DFT-PBE predicts that ZrO2 (space group P42/nmc) (-3% biaxial strain in the (100) plane) (remark: doubtful) has a hole effective mass (harmonic mean over directions) of 1.498 mₑ.

GFN1-xTB (tight binding) gives Al2GaAs3 (space group Imm2) a volume per atom of 22.4 A^3/atom.

DFT-PBE predicts that Al2RhRu3Ti2 (space group P4/mmm, tetragonal) (-1% biaxial strain parallel to (001)) has a volume per atom of 14.0 A^3/atom.

As measured, unstrained TiSrO3 (Pm-3m) has a smallest direct gap of 3.74 eV (photoelectrolysis quantum efficiency). GW (G0W0@PBE) predicts that cubic perovskite TiSrO3 (biaxially strained by +2.4% in the (001) plane, cell otherwise fixed) has a calculated lowest direct bandgap of 3.395 eV.

DFT-PBE gives CoCu3 (space group Cmmm) (+3% uniaxial strain along [100]) a density of states within about 0.2 eV of the Fermi energy of 0.683 states/eV per atom, a Fermi-surface average of vF of 3.386 10⁵ m/s, a spin polarisation of the electronic states near the Fermi level of -50.53 % and a highest spin magnetic moment among all atomic sites of 1.347 μB.

DFT-r2SCAN gives SnPbO2 (space group P4/nmm, tetragonal) (+1.6% biaxial strain parallel to (001)) a calculated lowest direct bandgap of 2.059 eV.

revPBE gives Co2TaCu (space group P4/mmm, tetragonal) a magnetic moment per atom of 0.05 μ_B/atom.

DFT-PBEsol gives TaAg2AsO6 (space group R-3, rhombohedral) (remark: doubtful: it includes the strain energy of another functional's geometry) an enthalpy of formation of -1.40 eV/atom.